First-principles data

With HSE, we obtain for a neutral Cu-site vacancy (VCu) (site 3 of 4) in tetragonal Cu9Zn2Ge (#123) (calculated in a cell of 48 atoms) a density of states within about 0.4 eV of the Fermi level of 0.224 states/eV per atom. Calculations on rhombohedral Sb3Se2 (#166) with HISS yield a density of states within about 0.4 eV of the Fermi level of 0.432 states/eV per atom. Calculations on a nanosheet of monoclinic NiPSe3 (#12) (thickness 1 layer) with r²SCAN (remark: not the ground state) yield a calculated band gap of 0.57 eV. In the lab, bulk NiPSe3 (C2/m) shows an optical gap of 1.2 eV. With AM05, we obtain for YBiSe (P4/nmm) (remark: doubtful) a density of states within about 0.2 eV of the Fermi level of 0.047 states/eV per atom.